Computed values

[rev-vdW-DF2//r2SCAN+rVV10] m-HfO2(-111) with surface chlorine in both bridging (6.9 nm⁻²) and terminal (2.3 nm⁻²) positions, MoF6 adsorbed, surface cell area 1.31 nm² (remark: not checked against measurements; includes the strain of a crowded layer): molecular ΔE_ads (negative for binding) = -0.24 eV
[transition-state theory on optB88-vdW//r2SCAN+rVV10] bare W(110), reaction [C4H9S]* + Hf(NEtMe)4 → NEtMe* + [C4H9S]Hf(NEtMe)3 (Hf(NEtMe)4 = tetrakis(ethylmethylamido)hafnium) at a full inhibitor layer of butanethiol (bound by BuSH → C4H9S* + ½ H2; 6.1 per nm²), less one molecule per cell,, 1.48 nm² cell, gas at 10 Pa (remark: not checked against measurements; from a constrained structure, not a true saddle; the reference layer relaxed to a lower form; with estimated vibrations): decadic logarithm of the rate coefficient in s⁻¹ for reaction out of the adsorbed state at 250 °C = -66.9
[transition-state theory on r2SCAN+rVV10] methyl-functionalized amorphous SiO2 (model of SiOCH) with 2.8 Si-CH3/nm² and 1.4 OH/nm², reaction [C4H12NSi]* + Ru(cymene)(chd) → [C4H12NSi]Ru(cymene)* + chd (Ru(cymene)(chd) = (1,3-cyclohexadiene)(p-cymene)ruthenium) at a full inhibitor layer of bis(dimethylamino)dimethylsilane (bound by SiMe2(NMe2)2 + H* → SiC4H12N* + C2H7N; 0.7 per nm²), lateral cell area 1.45 nm², under 10 Pa of gas (remark: not checked against measurements; from a constrained structure, not a true saddle; one patch of a glass that a learned potential made; the products lie above the transition state; the slab may have a lower form; the top may be a constrained point on the way into the layer; with estimated vibrations): log10(net TOF / s⁻¹) at 150 °C, without competing reactions = -24.6, log10(net TOF / s⁻¹) at 250 °C, without competing reactions = -19.6, log10(net TOF / s⁻¹) at 350 °C, without competing reactions = -16.6
[rev-vdW-DF2//r2SCAN+rVV10] TiN(111), with a full layer of O in the places of the next N, and H on one O in three, reaction O-H* + Mo(NtBu)2(NMe2)2 → O-Mo(NtBu)2(NMe2)* + HNMe2 (with further changes of bonds; Mo(NtBu)2(NMe2)2 = bis(tert-butylimido)bis(dimethylamido)molybdenum), 1.62 nm² cell (remark: not checked against measurements; a structure isn't fully relaxed; other bonds change too): ΔEr for forming the adsorbed products from the non-interacting reactants = -2.30 eV, by-product desorption energy = 0.68 eV
[r2SCAN+rVV10] bare Ru(0001), reaction CoCp2 → C10H9Co* + H* (by C-H scission; CoCp2 = bis(cyclopentadienyl)cobalt) at a full inhibitor layer of aniline (bound by aniline → C6H6N* + ½ H2; 1.9 per nm²), 1.57 nm² cell (remark: not checked against measurements): transition-state level, with the zero of energy at the separated reactants = -0.78 eV, activation energy from the adsorbed state = 0.22 eV, ΔETS = ETS(with inhibitor) − ETS(without inhibitor), best site on each surface = 0.83 eV, ΔEr for forming the adsorbed products from the non-interacting reactants = -1.69 eV
[transition-state theory on r2SCAN+rVV10] clean Cu(111) surface, reaction Ru(EtCp)(dmpd) → C14H19Ru* + H* (by C-H scission; Ru(EtCp)(dmpd) = (2,4-dimethylpentadienyl)(ethylcyclopentadienyl)ruthenium) at a full inhibitor layer of 3-hexyne (bound by hexyne → C6H9* + ½ H2; 2.7 per nm²), less one molecule per cell,, lateral cell area 1.48 nm², under 10 Pa of gas (remark: not checked against measurements; an unconfirmed saddle; the inhibitors move aside, over an unknown barrier; with estimated vibrations): Arrhenius activation energy at 250 °C, relative to the adsorbed state = 1.39 eV, base-10 logarithm of the Arrhenius A factor for reaction from the adsorbed precursor state in s⁻¹ at 250 °C = 14.1, decadic logarithm of the rate coefficient in s⁻¹ for reaction out of the adsorbed state at 250 °C = 0.7, log10 kr (reverse reaction, kr in s⁻¹) at 250 °C = 5.8, log10 of the reaction probability per surface collision at 250 °C = -10.2